At the HSE06 on r2SCAN geometries level, an O atom (of a hydroxyl; neighbours Ga at 2.00 Å (which has 5 O), In at 2.28 Å (5 O); H at 0.982 Å; 0.98 Å from the defect) at interstitial H (charge +1; as a hydroxyl; nearest metals Ga at 2.4 Å, In at 2.6 Å, Ga at 2.8 Å, Ga at 2.9 Å and Zn at 3.0 Å) in amorphous-phase InGaZnO4 (remark: such values missed their lab check; a learned potential made the glass; includes a lasting rearrangement of the glass) shows a ¹⁷O NMR quadrupolar coupling parameter C_Q of 6.78 MHz and an EFG asymmetry parameter η of 0.70.